{"compound": "cubic MgIr2Al", "space_group": "Fm-3m, no. 225", "method": "r2SCAN", "elastic modulus c11 [GPa]": 360, "elastic modulus c12 [GPa]": 133, "elastic modulus c44 [GPa]": 126}
{"compound": "monoclinic BaSr4Ca2", "space_group": "C2/m, no. 12", "method": "r2SCAN", "remark": "metallic, and in good metals electrons carry most of the heat", "Pugh's ratio B/G": 2.30, "speed of sound (longitudinal) [km/s]": 2.75, "transverse speed of sound [km/s]": 1.45, "Debye-averaged speed of sound [km/s]": 1.62, "TD [K]": 128, "minimum lattice contribution to the thermal conductivity [W/(m·K)]": 0.22}
{"compound": "Hf3ZrRh2", "space_group": "P4/mmm", "method": "r2SCAN", "reflectivity (450 nm) [%]": 44, "reflectivity (550 nm) [%]": 59, "reflectivity (633 nm) [%]": 63, "reflectivity (650 nm) [%]": 63}
{"compound": "SrCa7Mn7TiO22", "space_group": "Cm", "method": "r2SCAN+U", "magnitude of the Ti quadrupole coupling constant [MHz]": 38.5, "highest nuclear quadrupole resonance frequency of titanium [MHz]": 8.24}